{"formula": "ordered Sn0.5Ge2.5C", "sg": "R3m", "case": "(0001) in-plane biaxial strain of +1.5%, no out-of-plane cell relaxation", "xc": "DFT-PBEsol", "lowest zone-center optical phonon frequency (negative if imaginary) [cm-1]": 48.47}
{"formula": "ordered In0.8Al0.2As0.8Sb0.2", "sg": "R3m", "xc": "DFT (r2SCAN)", "lowest zone-center optical phonon frequency (negative if imaginary) [cm-1]": 32.25}
{"formula": "AlSrNaH6", "sg": "F-43m", "xc": "DFT (r2SCAN)", "lowest zone-center optical phonon frequency (negative if imaginary) [cm-1]": 68.09, "orientationally averaged electronic relative permittivity εr,∞": 3.567, "n∞ (orientational average)": 1.889, "optical birefringence (extraordinary minus ordinary)": 0.000}
{"formula": "PdCaO3", "sg": "C2/m", "xc": "DFT-PBEsol", "lowest zone-center optical phonon frequency (negative if imaginary) [cm-1]": -98.28, "orientationally averaged electronic relative permittivity εr,∞": 6.239, "n∞ (orientational average)": 2.498}